DFT results

Compound  Case  Functional  Remark  Result
α-cristobalite SiO$_{2}$(101) terminated by 4.9 non-geminal single silanol groups per nm²  reaction Ge-O-H* + Hf(NMe2)4 → Ge-O-Hf(NMe2)3* + HNMe2 (next cycle's ligand exchange; following O-H* + GeCl4 → O-GeCl3* + HCl and then O-GeCl3* + H2O → O-GeCl2(OH)* + HCl and then O-GeCl2(OH)* + H2O → O-GeCl(OH)2* + HCl and then O-GeCl(OH)2* + H2O → O-Ge(OH)3* + HCl; the grafted Ge is bonded to one O of the surface), 1.63 nm² cell  RPBE//r2SCAN+rVV10  r2SCAN+rVV10 missed its lab check on barriers; a barrierless path may exist; a lower path may exist  activation barrier (from the adsorbed state) 0.37 eV; transition-state energy (relative to the separated reactants) 0.59 eV; reverse barrier (from the adsorbed products) 0.13 eV
stepped silicon (001)-(2×1) surface, rebonded SB edge structure, all other surface sites capped by H  reaction SbCl3(g) → SbCl2* + Cl* (dissociative adsorption) at two neighbouring rebonded atoms at a step's foot (bare Si and bare Si), 4.73 nm² cell  r2SCAN+rVV10  this method missed its lab check on barriers; no saddle was found  activation barrier (from the start of the path) 0.00 eV
β-Si$_{3}$N$_{4}$(0001) substrate with reactive-site densities of 6.0 NH$_{2}$/nm² and 6.0 NH/nm²  reaction N-ZrCl3* + NH3 → N-ZrCl2(NH2)* + HCl (co-reactant's ligand exchange; following N-H* + ZrCl4 → N-ZrCl3* + HCl; the grafted Zr is bonded to one N and three NH2 of the surface), 1.50 nm² cell  rev-vdW-DF2//r2SCAN+rVV10  r2SCAN+rVV10 missed its lab check on barriers; the saddle may be that of another motion  activation barrier (from the adsorbed state) 1.36 eV; transition-state energy (relative to the separated reactants) 0.90 eV; reverse barrier (from an intermediate) 1.12 eV; overall barrier (largest rise from any state to a later one, desorption included) 1.75 eV
amorphous HfO$_{2}$ with 6.7 OH/nm²  reaction C2H5S* + H* → EtSH at a full inhibitor layer of ethanethiol (bound by EtSH + OH* → C2H5S* + H2O; 3.3 per nm²), 1.19 nm² cell  HSE06-D3(BJ)//r2SCAN+rVV10  r2SCAN+rVV10 missed its lab check on layers' densities and losses; one patch of a glass that a learned potential made; the reference surface relaxed to a lower form  activation barrier 0.90 eV; reaction energy (to the adsorbed products) 0.89 eV; reaction energy (to the separated products) 2.50 eV; desorption energy of the gaseous product 1.62 eV
H-terminated Si$_{0.5}$Ge$_{0.5}$(100)-(2×1) surface with one H per dimer atom  etch step (*Ge)2(*SiH)GeH + CH3(g) → (*Ge)2(*SiH)Ge• + CH4(g) (CH3• taking H), 1.22 nm² cell  r2SCAN+rVV10  this method missed its lab check on barriers; no saddle was found; one random arrangement of the alloy; semilocal DFT tends to lower or remove radicals' barriers  activation barrier (from the start of the path) 0.00 eV; overall barrier (largest rise from any state to a later one, desorption included) 0.14 eV